First-principles data

LDA gives BaSrHf2O6 in R3m a calculated density of 8.185 g/cc, an a of 5.792 Å, a c-axis lattice parameter of 14.20 Å and an average distance from the Hf site to its 6 nearest neighbors of 2.049 Å.

HSE06@PBE gives a sheet of MoS2 (molybdenum disulphide) (in-plane εxx = εyy = +1.2%) a calculated minimum direct band gap of 2.000 eV.

r²SCAN predicts that cubic Rb2SiF6 in Fm-3m (-0.5% uniaxial strain along [001]) has a calculated minimum direct band gap of 8.290 eV.

GGA-PBEsol gives Zr4VCr2N7 in C2/m an average distance from the Zr site to its 6 nearest neighbors of 2.219 Å.

rev-vdW-DF2 gives NbWS3Se in P3m1 an a of 3.280 Å, a c-axis lattice parameter of 12.37 Å, a calculated density of 6.513 g/cc, an avg. NN distance rNN of 2.467 Å, a minimum first-shell coordination distance d_min of Se of 2.550 Å and a longest Se–neighbour distance in the first coordination sphere of 2.550 Å.

LDA gives diamond cubic Si in Fd-3m a calculated minimum direct band gap of 2.618 eV. Experiment gives it a smallest direct gap of 3.5 eV (single crystal, approximate).

GGA-PBE gives NaLuSe2 in R-3m (in the NaLuS2 lattice) an avg. NN distance rNN of 2.782 Å and an average distance from the Se site to its 6 nearest neighbors of 2.806 Å.

GGA-PBEsol predicts that layered LiTiO2 has a density of electronic states g(E) within roughly 0.2 eV on either side of the Fermi level of 0.397 states/eV per atom and an average electron speed at the Fermi level of 3.862 10⁵ m/s.